First-principles data

Crystal & Space group & Theory & Density [g/cm³] & Energy above competing phases [meV/atom] & Cohesive energy [eV/atom] & States at Fermi level [per eV per atom] \\
\hline
CeTi₇Fe₈ & Pm3̄m & DFT (r2SCAN) & 6.79 & 117 & 4.72 & 0.85 \\